Computed values

Calculations on Mg3PtIn3 in P63/mmc with r2SCAN yield a wavelength of the reflectance dip of 690 nm and a reflectance at the dip of 71 %.

With r2SCAN, we obtain for HfTi₂Rh₃ in P4/mmm a wavelength of the reflectance dip of 460 nm and a reflectance at the dip of 45 %.

Calculations on CaLa3Ru in Pmmm with r2SCAN yield a wavelength of the reflectance dip of 400 nm and a reflectance at the dip of 49 %.

With r2SCAN+rVV10, we obtain for La6P3SeS2 in C2/m a wavelength of the reflectance dip of 750 nm and a reflectance at the dip of 2 %.

With r2SCAN, we obtain for MgHfCoIr in F4̄3m a wavelength of the reflectance dip of 400 nm and a reflectance at the dip of 38 %.

Calculations on PtAu₄Zn₅ in P4/mmm with r2SCAN yield a wavelength of the reflectance dip of 430 nm and a reflectance at the dip of 56 %.

With r2SCAN, we obtain for CaMg₈Ni₄ in I4/mmm a wavelength of the reflectance dip of 610 nm and a reflectance at the dip of 54 %.

With r2SCAN, we obtain for Ca4Mg3 in R-3 a wavelength of the reflectance dip of 390 nm and a reflectance at the dip of 51 %.

Calculations on Sr₂Au₃Ge in Pmm2 with r2SCAN yield a wavelength of the reflectance dip of 470 nm and a reflectance at the dip of 43 %.

With r2SCAN, we obtain for Rh2TiAl in Fm-3m a wavelength of the reflectance dip of 500 nm and a reflectance at the dip of 39 %.

With r2SCAN, we obtain for La₂Ru₃Si in R3̄m a wavelength of the reflectance dip of 440 nm and a reflectance at the dip of 50 %.

Calculations on Sc₄RhAu₃ in Pmmm with r2SCAN yield a wavelength of the reflectance dip of 470 nm and a reflectance at the dip of 27 %.

With r2SCAN, we obtain for YScPtAg in P4mm a wavelength of the reflectance dip of 410 nm and a reflectance at the dip of 24 %.

Calculations on BaLa₃Au₄ in Pm with r2SCAN yield a wavelength of the reflectance dip of 420 nm and a reflectance at the dip of 29 %.

Calculations on Sc2Zn17 in R-3m with r2SCAN yield a wavelength of the reflectance dip of 580 nm and a reflectance at the dip of 56 %.

With r2SCAN, we obtain for TaV₂Mo₆ in P1̄ a wavelength of the reflectance dip of 410 nm and a reflectance at the dip of 55 %.